Formula & Symmetry & Functional & Remark & Excess enthalpy over a mechanical mixture of Pmm2 GaAl₅As₆ and Pmm2 GaAl₅P₆ [meV/atom] \\
\hline
GaAl₅As₂P₄ & Pm & GGA-PBEsol & doubtful: it includes the strain energy of another functional's geometry & 5.208 \\